{"compound": "transition state of chlorine in-diffusion at the (110) surface of rhodium", "system": "Cl coverage 1.6 nm⁻², path between the lowest-energy surface site and the lowest-energy site at 2.15–4.3 Å depth", "method": "rev-vdW-DF2", "height h of Cl above the top atoms of the bare surface [Å]": -3.51, "r(Cl–nearest Rh) [Å]": 2.10, "QTAIM charge of Cl [e]": -0.34}